Calculated properties

compound & case & method & remark & result \\
\hline
V$_{2}$GaC MAX phase & structure optimized with r2SCAN & LAK & - & ballistic conductance per area (across the (0001) plane) 0.419 ×10¹⁵ S/m²; ballistic conductance per area (across the (10-10) plane) 0.708 ×10¹⁵ S/m²; ballistic conductance per area (across the (11-20) plane) 0.701 ×10¹⁵ S/m²; ballistic conductance per area (across the (10-11) plane) 0.703 ×10¹⁵ S/m² \\
otherwise clean Ge(001)-2×1 & reaction BH2* → BH* + H* (decomposition of an adsorbed fragment; the group's H moves to a surface Ge atom that is two bonds from its site, and its B atom bonds to a surface Sn atom that is bonded to its site) at the two atoms of one dimer (Ge-BH2 and Sn-H), 2.56 nm² cell & r2SCAN+rVV10 & the surface rearranged as it relaxed & zero-point correction to the activation barrier -0.12 eV; zero-point correction to the reaction energy -0.06 eV \\